formula, case, functional, remark, result
protonolysis reaction Ti(CH3O)2F2(g) + CH3OH(g) → Ti(CH3O)3F(g) + HF(g), -, PW6B95-D3(BJ)//ωB97X-D3(BJ), the same calculation in ωB97M-V missed its lab check on transition metals' reaction enthalpies, 298 K reaction enthalpy 38.5 kJ/mol
the gas-phase protolysis MoO(NH2)2Cl2 + NH3 → MoO(NH2)3Cl + HCl, -, ωB97M-V//ωB97X-D3(BJ), this method missed its lab check on transition metals' reaction enthalpies, "298 K reaction enthalpy 29.8 kJ/mol; Δ_rG(100 °C, 1 bar) 34.1 kJ/mol; Δ_rG(200 °C, 1 bar) 34.7 kJ/mol; Δ_rG(300 °C, 1 bar) 35.0 kJ/mol; Δ_rG(400 °C, 1 bar) 35.1 kJ/mol"
protonolysis reaction WCl2F4(g) + HCl(g) → WCl3F3(g) + HF(g), -, r2SCAN-D4//ωB97X-D3(BJ), the same calculation in ωB97M-V missed its lab check on transition metals' reaction enthalpies, 298 K reaction enthalpy 39.5 kJ/mol
gas-phase protolysis Ti(N(CH3)2)2Cl2 + HCOOH → Ti(N(CH3)2)(HCOO)Cl2 + HN(CH3)2, -, CCSD(T)//ωB97X-D3(BJ), the same calculation in ωB97M-V missed its lab check on transition metals' reaction enthalpies, 298 K reaction enthalpy -36.4 kJ/mol
gas-phase ligand exchange via proton transfer Rh(CH2CHCH2)(CO)2 + CH3C(O)OH → Rh(CH3C(O)O)(CO)2 + CH3CHCH2, -, r2SCAN-D4//ωB97X-D3(BJ), the same calculation in ωB97M-V missed its lab check on transition metals' reaction enthalpies, 298 K reaction enthalpy -15.1 kJ/mol
the gas-phase protolysis Sn(NH2)Cl3 + NH3 → Sn(NH2)2Cl2 + HCl, -, ωB97M-V//ωB97X-D3(BJ), -, "298 K reaction enthalpy 67.2 kJ/mol; Δ_rG(100 °C, 1 bar) 68.6 kJ/mol; Δ_rG(200 °C, 1 bar) 68.4 kJ/mol; Δ_rG(300 °C, 1 bar) 68.0 kJ/mol; Δ_rG(400 °C, 1 bar) 67.3 kJ/mol"
ligand redistribution RhCl3(g) + SiH2I2(g) → RhCl2I(g) + SiH2ClI(g), -, ωB97M-V//ωB97X-D3(BJ), not checked against measurements; a ground state's spin is unsure, "298 K reaction enthalpy -64.7 kJ/mol; Δ_rG(100 °C, 1 bar) -71.4 kJ/mol; Δ_rG(200 °C, 1 bar) -73.2 kJ/mol; Δ_rG(300 °C, 1 bar) -75.1 kJ/mol; Δ_rG(400 °C, 1 bar) -77.0 kJ/mol"
gas-phase protolysis Ir(acac)3 + HI → Ir(acac)2I + Hacac, "Hacac: acetylacetone (enol), acac: acetylacetonate", PBE0-D3(BJ)//ωB97X-D3(BJ), the same calculation in ωB97M-V missed its lab check on transition metals' reaction enthalpies, 298 K reaction enthalpy 42.1 kJ/mol
the gas-phase oxidative addition Rh(hfac)(CO) + SiH2Cl2 → RhH(SiHCl2)(hfac)(CO), hfac: hexafluoroacetylacetonate, PBE0-D3(BJ)//ωB97X-D3(BJ), the same calculation in ωB97M-V missed its lab check on transition metals' reaction enthalpies, 298 K reaction enthalpy -183.8 kJ/mol
the gas-phase protolysis RhCl(CO)2 + CH3SH → Rh(CH3S)(CO)2 + HCl, -, CCSD(T)//ωB97X-D3(BJ), the same calculation in ωB97M-V missed its lab check on transition metals' reaction enthalpies, 298 K reaction enthalpy -5.8 kJ/mol
gas-phase ligand exchange SiBr4 + Al(N(CH3)2)3 → SiBr3N(CH3)2 + Al(N(CH3)2)2Br, -, ωB97M-V//ωB97X-D3(BJ), not checked against measurements, "298 K reaction enthalpy -79.4 kJ/mol; Δ_rG(100 °C, 1 bar) -92.3 kJ/mol; Δ_rG(200 °C, 1 bar) -95.5 kJ/mol; Δ_rG(300 °C, 1 bar) -98.7 kJ/mol; Δ_rG(400 °C, 1 bar) -101.9 kJ/mol"
formation of IrHClI(CO)3 from IrCl(CO)3 and HI by gas-phase oxidative addition, -, r2SCAN-D4//ωB97X-D3(BJ), the same calculation in ωB97M-V missed its lab check on transition metals' reaction enthalpies; the path may end in a higher isomer of the product, 298 K reaction enthalpy -67.2 kJ/mol
ligand redistribution NbI5(g) + Al(C2H5)3(g) → Nb(C2H5)I4(g) + Al(C2H5)2I(g), -, CCSD(T)//ωB97X-D3(BJ), not checked against measurements, 298 K reaction enthalpy -56.2 kJ/mol
ligand redistribution SiHCl(CH3)2(g) + AlH3(g) → SiH2ClCH3(g) + AlH2(CH3)(g), -, ωB97M-V//ωB97X-D3(BJ), not checked against measurements, "298 K reaction enthalpy 8.5 kJ/mol; Δ_rG(100 °C, 1 bar) -0.9 kJ/mol; Δ_rG(200 °C, 1 bar) -3.1 kJ/mol; Δ_rG(300 °C, 1 bar) -5.1 kJ/mol; Δ_rG(400 °C, 1 bar) -7.1 kJ/mol"
protonolysis reaction HfH3Cl(g) + H2(g) → HfH4(g) + HCl(g), -, PW6B95-D3(BJ)//ωB97X-D3(BJ), the same calculation in ωB97M-V missed its lab check on transition metals' reaction enthalpies, 298 K reaction enthalpy 215.5 kJ/mol
the gas-phase abstraction Ru(CH2CHCHCH2)(PhEt) + Br → Ru(cyclo[C(CH2CH2)CHCHCHCHCH])(CH2CHCHCH2) + HBr, PhEt: ethylbenzene, ωB97M-V//ωB97X-D3(BJ), this method missed its lab check on transition metals' reaction enthalpies, "298 K reaction enthalpy 63.9 kJ/mol; Δ_rG(100 °C, 1 bar) 53.0 kJ/mol; Δ_rG(200 °C, 1 bar) 49.5 kJ/mol; Δ_rG(300 °C, 1 bar) 45.7 kJ/mol; Δ_rG(400 °C, 1 bar) 41.9 kJ/mol"
gas-phase Cu(Me-amd) + Cl -> Cu(CH3NC(CH2)NCH3) + HCl, "Me-amd: N,N'-dimethylacetamidinate", PBE0-D3(BJ)//ωB97X-D3(BJ), the same calculation in ωB97M-V missed its lab check on transition metals' reaction enthalpies, 298 K reaction enthalpy -34.2 kJ/mol
insertion channel of the gas-phase GeH2 + B(CH3)3 reaction leading to CH3B(CH3)GeH2CH3, -, PBE0-D3(BJ)//ωB97X-D3(BJ), -, 298 K reaction enthalpy -137.4 kJ/mol
gas-phase protolysis Ti(N(CH3)2)3Cp + N2H4 → Ti(N(CH3)2)2(NH2NH)Cp + HN(CH3)2, -, PW6B95-D3(BJ)//ωB97X-D3(BJ), the same calculation in ωB97M-V missed its lab check on transition metals' reaction enthalpies, 298 K reaction enthalpy -10.6 kJ/mol
ligand redistribution CuI(g) + SiH2Cl2(g) → CuH(g) + SiHCl2I(g), -, ωB97M-V//ωB97X-D3(BJ), not checked against measurements, "298 K reaction enthalpy 88.1 kJ/mol; Δ_rG(100 °C, 1 bar) 89.4 kJ/mol; Δ_rG(200 °C, 1 bar) 89.7 kJ/mol; Δ_rG(300 °C, 1 bar) 89.9 kJ/mol; Δ_rG(400 °C, 1 bar) 90.1 kJ/mol"
protonolysis reaction RuF5(g) + CH3OH(g) → Ru(CH3O)F4(g) + HF(g), -, PW6B95-D3(BJ)//ωB97X-D3(BJ), the same calculation in ωB97M-V missed its lab check on transition metals' reaction enthalpies, 298 K reaction enthalpy -75.5 kJ/mol
the gas-phase protolysis SiCl(CH3)2(OCH3) + CH3OH → SiCl(CH3)(OCH3)2 + CH4, -, CCSD(T)//ωB97X-D3(BJ), -, 298 K reaction enthalpy -115.8 kJ/mol
"SiH(CH3)3 + NH2 → Si(CH3)3 + NH3 (abstraction, gas phase)", -, PBE0-D3(BJ)//ωB97X-D3(BJ), -, 298 K reaction enthalpy -59.9 kJ/mol
gas-phase ligand exchange Ti(N(CH3)2)2Cl2 + AlH3 → TiH(N(CH3)2)2Cl + AlH2Cl, -, ωB97M-V//ωB97X-D3(BJ), not checked against measurements, "298 K reaction enthalpy 23.0 kJ/mol; Δ_rG(100 °C, 1 bar) 16.9 kJ/mol; Δ_rG(200 °C, 1 bar) 15.0 kJ/mol; Δ_rG(300 °C, 1 bar) 13.1 kJ/mol; Δ_rG(400 °C, 1 bar) 11.1 kJ/mol"
protonolysis reaction Ta(CH3)2Cl3(g) + HCl(g) → Ta(CH3)Cl4(g) + CH4(g), -, PW6B95-D3(BJ)//ωB97X-D3(BJ), the same calculation in ωB97M-V missed its lab check on transition metals' reaction enthalpies, 298 K reaction enthalpy -146.3 kJ/mol
protonolysis reaction Ti(NH2)I3(g) + NH3(g) → Ti(NH2)2I2(g) + HI(g), -, PBE0-D3(BJ)//ωB97X-D3(BJ), the same calculation in ωB97M-V missed its lab check on transition metals' reaction enthalpies, 298 K reaction enthalpy 60.1 kJ/mol
ligand redistribution MoOCl3(g) + Al(C2H5)3(g) → MoO(C2H5)Cl2(g) + Al(C2H5)2Cl(g), -, CCSD(T)//ωB97X-D3(BJ), not checked against measurements, 298 K reaction enthalpy -104.7 kJ/mol
the gas-phase abstraction Nb(CH3)3Cl2 + O → Nb(CH2)(CH3)2Cl2 + OH, -, CCSD(T)//ωB97X-D3(BJ), "the same calculation in ωB97M-V missed its lab check on transition metals' reaction enthalpies; a species has a lower, rearranged form", 298 K reaction enthalpy -18.7 kJ/mol
gas-phase abstraction Cu(hfac)(vtms) + H → Cu(Si(CH2)(CH3)2(CHCH2))(hfac) + H2, "hfac: hexafluoroacetylacetonate, vtms: vinyltrimethylsilane, SiC5H12", ωB97M-V//ωB97X-D3(BJ), this method missed its lab check on transition metals' reaction enthalpies, "298 K reaction enthalpy -7.1 kJ/mol; Δ_rG(100 °C, 1 bar) -15.6 kJ/mol; Δ_rG(200 °C, 1 bar) -18.1 kJ/mol; Δ_rG(300 °C, 1 bar) -20.6 kJ/mol; Δ_rG(400 °C, 1 bar) -23.1 kJ/mol"
gas-phase protolysis Ta((CH3)3CN)(N(CH3)2)3 + H2O2 → Ta((CH3)3CN)(N(CH3)2)2(OOH) + HN(CH3)2, -, ωB97M-V//ωB97X-D3(BJ), this method missed its lab check on transition metals' reaction enthalpies, "298 K reaction enthalpy -65.4 kJ/mol; Δ_rG(100 °C, 1 bar) -68.9 kJ/mol; Δ_rG(200 °C, 1 bar) -70.3 kJ/mol; Δ_rG(300 °C, 1 bar) -71.6 kJ/mol; Δ_rG(400 °C, 1 bar) -73.0 kJ/mol"
gas-phase silylation reaction CrO2Cl2 + Si2Cl6 → CrO2(SiCl3)Cl + SiCl4, -, r2SCAN-D4//ωB97X-D3(BJ), "not checked against measurements; a species has a lower, rearranged form", 298 K reaction enthalpy -15.4 kJ/mol
the gas-phase ligand exchange Sc(Me-amd)Cp2 + AlH3 → ScHCp2 + AlH2(Me-amd), "Me-amd: N,N'-dimethylacetamidinate", r2SCAN-D4//ωB97X-D3(BJ), not checked against measurements, 298 K reaction enthalpy 1.2 kJ/mol